## TiAlC2 (P4/mmm), on the lattice of HfAlC2
DFT (PBEsol) results
resistivity from phonons at 300 K (in the basal plane): 42.41 μΩ cm
resistivity from phonons at 300 K (along c): 32.91 μΩ cm
electron-phonon coupling constant λ: 1.027
electrons' mean free path at 300 K: 2.538 nm

## YTa3Al8 (R3m, No. 160), on the lattice of YZr3Al8
r2SCAN meta-GGA results
resistivity from phonons at 300 K (in the basal plane): 101.3 μΩ cm
resistivity from phonons at 300 K (along c): 115.6 μΩ cm
electron-phonon coupling constant λ: 1.191
electrons' mean free path at 300 K: 2.981 nm

## Pt2PdGa (P4/mmm, No. 123)
r2SCAN meta-GGA results
resistivity from phonons at 300 K (in the basal plane): 4.545 μΩ cm
resistivity from phonons at 300 K (along c): 6.969 μΩ cm
electron-phonon coupling constant λ: 0.196
electrons' mean free path at 300 K: 17.88 nm

## TaZrCN (R3m, No. 160)
DFT (PBEsol) results
resistivity from phonons at 300 K (in the basal plane): 14.11 μΩ cm
resistivity from phonons at 300 K (along c): 21.49 μΩ cm
electron-phonon coupling constant λ: 0.602
electrons' mean free path at 300 K: 5.883 nm

## Ni2Zn2Ge (P-3m1, No. 164)
r2SCAN meta-GGA results
resistivity from phonons at 300 K (in the basal plane): 8.044 μΩ cm
resistivity from phonons at 300 K (along c): 13.80 μΩ cm
electron-phonon coupling constant λ: 0.311
electrons' mean free path at 300 K: 10.31 nm

## Y3Rh2Ag (P4/mmm), on the lattice of Sc3Rh2Ag
DFT (PBEsol) results
resistivity from phonons at 300 K (in the basal plane): 14.14 μΩ cm
resistivity from phonons at 300 K (along c): 18.34 μΩ cm
electron-phonon coupling constant λ: 0.360
electrons' mean free path at 300 K: 8.343 nm

## Ti2HfSb (P4/mmm)
r2SCAN meta-GGA results
resistivity from phonons at 300 K (in the basal plane): 79.69 μΩ cm
resistivity from phonons at 300 K (along c): 49.82 μΩ cm
electron-phonon coupling constant λ: 0.618
electrons' mean free path at 300 K: 2.429 nm

## LiCu6In (P-6m2)
r2SCAN meta-GGA results
resistivity from phonons at 300 K (in the basal plane): 6.377 μΩ cm
resistivity from phonons at 300 K (along c): 4.646 μΩ cm
electron-phonon coupling constant λ: 0.233
electrons' mean free path at 300 K: 20.54 nm

## TiZn2 (P-62m, No. 189)
r2SCAN meta-GGA results
remark: doubtful
resistivity from phonons at 300 K (in the basal plane): 69.53 μΩ cm
resistivity from phonons at 300 K (along c): 27.30 μΩ cm
electron-phonon coupling constant λ: 0.160
electrons' mean free path at 300 K: 7.501 nm

## AgPt (P4/mmm), 3 + 3 superlattice
DFT (PBEsol) results
resistivity from phonons at 300 K (in the basal plane): 11.88 μΩ cm
resistivity from phonons at 300 K (along c): 20.21 μΩ cm
electron-phonon coupling constant λ: 0.397
electrons' mean free path at 300 K: 8.825 nm

## Ti2NbW3N6 (R3, No. 146)
r2SCAN meta-GGA results
remark: doubtful: differences from other cells or methods may come from unequal k-meshes, smearings or other settings
resistivity from phonons at 300 K (in the basal plane): 23.31 μΩ cm
resistivity from phonons at 300 K (along c): 52.79 μΩ cm
electron-phonon coupling constant λ: 0.592
electrons' mean free path at 300 K: 4.732 nm

## SrAuAl3 (I4mm, No. 107)
r2SCAN meta-GGA results
resistivity from phonons at 300 K (in the basal plane): 12.38 μΩ cm
resistivity from phonons at 300 K (along c): 13.56 μΩ cm
electron-phonon coupling constant λ: 0.335
electrons' mean free path at 300 K: 11.48 nm

## CaZnCu (P4/nmm, No. 129)
r2SCAN meta-GGA results
resistivity from phonons at 300 K (in the basal plane): 11.57 μΩ cm
resistivity from phonons at 300 K (along c): 38.41 μΩ cm
electron-phonon coupling constant λ: 0.409
electrons' mean free path at 300 K: 8.208 nm

## Ta3CN2 (P-62m, No. 189)
r2SCAN meta-GGA results
resistivity from phonons at 300 K (in the basal plane): 19.37 μΩ cm
resistivity from phonons at 300 K (along c): 52.94 μΩ cm
electron-phonon coupling constant λ: 0.386
electrons' mean free path at 300 K: 5.160 nm

## Nb2WRuC4 (P3m1, No. 156)
r2SCAN meta-GGA results
resistivity from phonons at 300 K (in the basal plane): 25.53 μΩ cm
resistivity from phonons at 300 K (along c): 208.1 μΩ cm
electron-phonon coupling constant λ: 0.472
electrons' mean free path at 300 K: 4.407 nm

## Ti4GaC2S (P-6m2, No. 187)
r2SCAN meta-GGA results
resistivity from phonons at 300 K (in the basal plane): 16.18 μΩ cm
resistivity from phonons at 300 K (along c): 34.36 μΩ cm
electron-phonon coupling constant λ: 0.181
electrons' mean free path at 300 K: 12.31 nm